Computed values

intermetallic LuNiSn4 (No. 65), r2SCAN structure, axes a < c < b by PBEsol → average Fermi velocity 6.95 ×10⁵ m/s
intermetallic ScPd2Ga (No. 225), r2SCAN structure by LAK (remark: the lattice has imaginary phonons at 295 K in one or more functionals) → average Fermi velocity 6.78 ×10⁵ m/s
ZrPtGa (P-62m), r2SCAN structure by r2SCAN with spin–orbit coupling → average Fermi velocity 5.69 ×10⁵ m/s
intermetallic Ca3Hg2 (No. 127), r2SCAN structure by r2SCAN with spin–orbit coupling → average Fermi velocity 4.42 ×10⁵ m/s
titanium diantimonide (TiSb2) (No. 140), r2SCAN structure by LAK → average Fermi velocity 3.90 ×10⁵ m/s
rhodium gallium arsenide Rh5Ga2As (No. 55), r2SCAN structure, axes c < a < b by HSE06 → average Fermi velocity 3.23 ×10⁵ m/s
intermetallic CaNiIn2 (No. 63), r2SCAN structure, axes a < c < b by HSE06 → average Fermi velocity 7.70 ×10⁵ m/s
Lu2Pd2In (P4/mbm), r2SCAN structure by r2SCAN with spin–orbit coupling → average Fermi velocity 5.26 ×10⁵ m/s
BaNi2P2 (I4/mmm), r2SCAN structure by LAK → average Fermi velocity 5.26 ×10⁵ m/s
niobium osmium boride Nb2OsB2 (No. 128), r2SCAN structure by r2SCAN with spin–orbit coupling → average Fermi velocity 2.92 ×10⁵ m/s
molybdenum borosilicide (Mo5SiB2) (No. 140), r2SCAN structure by r2SCAN with spin–orbit coupling → average Fermi velocity 4.51 ×10⁵ m/s
barium rhodium germanide Ba3Rh4Ge16 (No. 139), r2SCAN structure by r2SCAN with spin–orbit coupling → average Fermi velocity 4.02 ×10⁵ m/s